crystal, symmetry, method, ⟨d⟩ from the K site to its 14 NNs [angstrom]
potassium copper chromium telluride (K2Cu2CrTe4), "C2/m, #12", r²SCAN, 3.782